crystal & system & theory & remark & result \\
\hline
bare Ta(110) substrate & ordered monolayer of the carboxylic acid C7H6O2 (R-COOH → RCOO* + ½ H2, R = phenyl), 3.72 molecules/nm², 2 per cell & BEEF-vdW on rev-vdW-DF2 geometries & not checked against measurements; a carboxylate has bent over, and binds through its carbon too & reaction energy per molecule (from the uncoated surface and the gas, negative if favourable) -3.09 eV \\
amorphous HfO$_2$ with 6.7 OH groups/nm² & Si atom (bonded to 2 C and 2 Cl, and to O of the surface) of intact adsorbed SiMe2Cl2, surface coverage 0.84 nm⁻² & r2SCAN+rVV10 & one small patch, and a learned potential made the glass; at best metastable, as a reacted form is lower; a bond of the surface opens & shortest bond length Si-C 1.86 Å; longest bond length Si-C 1.88 Å; shortest bond length Si-Cl 2.35 Å; longest bond length Si-Cl 2.39 Å; bond length Si-O (to the surface) 1.66 Å; height above the adsorbate-free surface's top heavy atom 0.1 Å \\